{"formula": "monoclinic ZrO2", "sg": "P21/c", "case": "Se on O's site, charge +3, spin 1/2, on the O site with 3 Zr at a mean 2.09 Å, about C1 symmetry, nucleus: O with 4 Zr at 2.12 to 2.31 Å, 2.94 Å from the atom with the most spin", "xc": "DFT-HSE06", "remark": "this charge is never the stable one", "p-projected spin magnetization within the atom's PAW sphere [electrons]": 0.019}
{"formula": "a-In–Ga–Zn–O with cation ratio In:Ga:Zn = 1:1:2", "case": "O atom (bonded to 2 Ga and 1 Zn at 1.86 to 1.93 Å), quenched structure 8, no defects", "xc": "LAK on r2SCAN geometries", "remark": "such values missed their lab check; a learned potential made the glass", "¹⁷O QCC (C_Q) [MHz]": 4.89}
{"formula": "Ag diffusion along the Cu(111)/N-terminated TiN(111) coincidence interface", "case": "4:3 lattice match, 30° rotation, strains of -2.4% and -2.4% in TiN", "xc": "DFT-PBEsol", "remark": "the same calculation in r2SCAN missed its lab check; an idealized interface", "E_m of the Ag–vacancy complex on Cu sites, ∥ [-101] [eV]": 0.98, "E_m of the Ag–vacancy complex on Cu sites, ∥ [1-21] [eV]": 0.98}
{"formula": "the reaction CHCHCCH* + O* → CHCCHC* + OH* on Ir(100)", "xc": "rev-vdW-DF2", "remark": "not checked against measurements", "reaction energy at infinite separation of the adsorbed species [eV]": 0.15}
{"formula": "hydroxylated α-Al2O3(0001), with 15.3 bridging OH per nm²", "case": "band of the O-H stretch of weakly hydrogen-bonded OH bonded to two Al (the higher in wavenumber of 2 such; one mode per cell) at the reacting site before the step O-SiMe3* + TiCl4 → O-TiCl3* + SiMe3Cl (earlier: SiMe3(NMe2) binds at O-H and loses NMe2 as HNMe2), 1.4 nm² cell", "xc": "r2SCAN+rVV10", "remark": "such values missed their lab check in r2SCAN+rVV10; rough for a hydrogen-bonded group", "anharmonicity-corrected wavenumber (Morse model) [cm⁻¹]": 3699}
{"formula": "(001)-(2×1) surface of Ge, clean away from the reaction site", "case": "reaction CH3* + H* → CH4(g) (recombinative desorption) at neighbouring atoms of two dimers in one row (Ge-CH3 and Sn-H), surface supercell of 2.56 nm²", "xc": "transition-state theory on rev-vdW-DF2//r2SCAN+rVV10", "remark": "r2SCAN+rVV10 missed its lab check on barriers", "log10(k/s⁻¹) at 300 °C": -4.8, "log10(k/s⁻¹) at 400 °C": -2.1, "log10(k/s⁻¹) at 500 °C": -0.1}
{"formula": "the reaction SiH3CH3* → SiH2CH3* + H* on Si-terminated tetragonal WSi2(112) precovered with 8.0 Cl per nm²", "case": "1.24 nm² cell", "xc": "rev-vdW-DF2", "remark": "the layer has a lower arrangement that the search missed; the surface itself rearranges; counts from the reactant's rearranged layer; the top may be too high, as its layer is in a higher form than the reactant's; may include a further rebuilding of the surface", "d(Si–H) at the transition state for the bond being cleaved [Å]": 2.12, "modulus of the imaginary harmonic frequency of the transition structure on a rigid slab [cm⁻¹]": 747, "Q_ads^TS (Bader, net) [e]": -0.18, "ZPE difference between transition state and initial state [eV]": -0.04}
{"formula": "hydroxylated rutile SnO2(110) with 4.7 terminal and 4.7 bridging OH per nm²", "case": "surface O atom (bonded to Sn, and to Ti of the adsorbate; level with the adsorbate-free surface's top heavy atom) beside the adsorbed product of the step O-H* + TiCl4 → O-TiCl3* + HCl, surface concentration Γ = 0.78 nm⁻²", "xc": "r2SCAN+rVV10", "remark": "the product may have lower forms", "d_O-Sn [Å]": 2.01, "bond length between surface O and adsorbate Ti [Å]": 1.73}
{"formula": "4H-SiC(0001), with one OH on each top Si atom", "case": "ordered monolayer of the aminosilane C15H33NSi (O-H* + R-SiMe2(NMe2) → O-SiMe2R* + HNMe2, R = undec-10-enyl), 2.04 molecules per nm², 1 per cell", "xc": "r2SCAN+rVV10 on rev-vdW-DF2 geometries", "remark": "not checked against measurements; on the hexagonally stacked one of this polytype's two terraces; the reference surface relaxed to a lower form", "grafting energy per molecule from the vapour onto the ungrafted surface (favourable when negative) [eV]": -0.96}
{"formula": "saddle point for the gas-phase In(CH3)3 + TiCl4 → In(CH3)2Cl + Ti(CH3)Cl3 ligand-exchange reaction", "case": "on the singlet surface", "xc": "ωB97X-D3(BJ)", "forming Ti–C bond length [Å]": 2.98, "Mayer bond order between the bond-forming Ti and C atoms": 0.18}
{"formula": "gaseous WF4", "case": "name: tungsten tetrafluoride", "xc": "G0W0@ωB97X-D3(BJ)//ωB97X-D3(BJ)", "remark": "not checked against measurements", "binding energy of occupied level 1, counted from the highest, with levels of like energy grouped [eV]": 9.6, "binding energy of occupied level 2, counted from the highest, with levels of like energy grouped [eV]": 15.4, "binding energy of occupied level 3, counted from the highest, with levels of like energy grouped [eV]": 16.0, "binding energy of occupied level 4, counted from the highest, with levels of like energy grouped [eV]": 16.5, "binding energy of occupied level 5, counted from the highest, with levels of like energy grouped [eV]": 17.1, "binding energy of occupied level 6, counted from the highest, with levels of like energy grouped [eV]": 18.3}
{"formula": "gas-phase protolysis WH2Cp2 + CH3SH → WH2(CH3S)Cp + CpH", "xc": "transition-state theory with Eckart tunneling on r2SCAN-D4//ωB97X-D3(BJ)", "remark": "the same calculation in ωB97M-V missed its lab check on rates; part of the path wasn't followed, so the barrier may be higher", "log10 rate constant (cm3 molecule-1 s-1, 100 °C, high-P limit)": -30.3, "log10 rate constant (cm3 molecule-1 s-1, 200 °C, high-P limit)": -27.0, "log10 rate constant (cm3 molecule-1 s-1, 300 °C, high-P limit)": -24.8, "log10 rate constant (cm3 molecule-1 s-1, 400 °C, high-P limit)": -23.3}